Calculated properties

shorted metal-ferroelectric-metal structure of Pca2_1 Hf0.5Zr0.5O2(001) with O-terminated IrO2(100) as top and bottom electrodes, 8 cation planes thick, ordered alloy, rutile IrO2 strained to fit the film, abrupt single-domain model, polarization counted from cubic fluorite, with 1 O added for each outermost cation at its top interface, at the top electrode; PBEsol on r²SCAN+rVV10 geometries (remark: the same calculation in r2SCAN+rVV10 missed its lab check; carriers spilled into the film in r2SCAN+rVV10, so barriers and fields reflect a pinned band edge, not the interface; includes any change in the interface's bonding); electron barrier with polarization pointing away from the electrode minus that with it pointing toward the electrode -1.15 eV